{"formula": "surface step MeCp* + O* → cyclo[C(CH2)CHCHCHCH]* + OH* on Rh(100)", "xc": "optB88-vdW//rev-vdW-DF2", "remark": "not checked against measurements", "ΔEr (each adsorbed species calculated separately) [eV]": -0.36}